When monoclinic Pt6B (010) in C2/c, No. 15 (terminated by a half layer of Pt over 2 Pt) is calculated with r2SCAN, the E_vac − EF is 5.37 eV.
We ran r2SCAN+rVV10 on rhombohedral NaZr2AsTe2 (0001) in R-3m, No. 166 (terminated by a half layer of Na over Te) and found that its scalar surface stress ½ Tr f (positive if tensile) is 0.1 N/m.
When substitutional Al on the Si site in tetragonal Cd2GeSiP4 in I-4, No. 82 (optimal growth conditions for forming the defect) is calculated with r2SCAN with HSE06 band edges, the formation energy at the VBM for charge state 0 is 1.13 eV and the formation energy at the VBM for charge state -1 is 1.17 eV.
We ran HSE06 on N on O's site in alpha-quartz SiO2 in P3221 and found that its (0/+) level relative to the valence band maximum is 1.32 eV, its (0/+) level's depth below the conduction band minimum is 6.47 eV, its (-/0) level relative to the valence band maximum is 3.74 eV and its (-/0) level's depth below the conduction band minimum is 4.04 eV.